## LaAs2P3 (P21/m)
HSE results
cell volume per atom: 22.2 Å³/atom

## V3W4Mo4 (C2/m), (710) surface
r²SCAN results
vacuum work function: 4.39 eV

## (100)-oriented Th₂Se₃ surface (Pnma), slab: large
RPBE results
DFT-RPBE adsorption energy E_ads of O: -3.223 eV

## Ba₂Ag₂Se₃ (C2/m)
r2SCAN+rVV10 results
formation energy: -1.41 eV per atom

## Hf₄TaN₄ (I4/m)
DFT-LDA results
cell volume per atom: 12.0 Å³/atom

## LiFeP (P4/nmm)
GGA-PBEsol results
ρ: 4.02 g/cm^3
electronic DOS g(E_F): 0.51 per eV per atom

## YNi₅Zn₇ (Imm2)
r²SCAN results
elastic shear modulus: 54 GPa
Young's modulus E: 144 GPa

## CdBe₂Se₃ (Fdd2), Cuᵢ
the study of a defect (r2SCAN, against HSE06's band edges, with one trapped carrier's self-interaction removed) results
energy of formation of the defect with the Fermi energy at the gap centre, in the growth limit that favours it: 1.75 eV
interstitial formation energy at mid-gap (elemental reference): 1.75 eV

## orthorhombic LaScO₃
HSE06 (on a learned potential's structures, which DFT didn't relax again where its forces were small, with any size correction from that potential's own relaxations, and in HSE06's lattice) results
V_O diffusion barrier E_mig for transport in all three directions at the HSE06 level: 0.57 eV

## wurtzite InN (P6₃mc)
HSE results
calculated E_g: 0.67 eV
expt.: band gap 0.7 eV (300 K, direct)

## (310)-oriented Y₂MgGe₂ surface (P4/mbm)
r²SCAN results
E_surf: 1.28 J m-2

## FeO (C2/c)
HSE results
formation energy: -1.53 eV per atom
expt.: FeO (wüstite, Fm-3m): formation enthalpy -272 kJ/mol (298.15 K, actual composition about Fe0.95O)

## InTe₂ (P-3m1)
r2SCAN+rVV10 results
formation energy: -0.24 eV per atom

## (130)-oriented CaPtIn₂ surface (Cmcm)
r²SCAN results
vacuum work function: 3.76 eV

## spinel MgRh₂O₄
an optimally tuned hybrid (PBE-based) results
tuned fraction of short-range exact exchange: 17.3 %
⟨r²⟩ − ⟨r⟩² of the Wannier function used for tuning: 0.84 Å²

## GeAs₂Te₄ (R-3m)
r2SCAN+D4 results
net spin moment: 0.00 μB/atom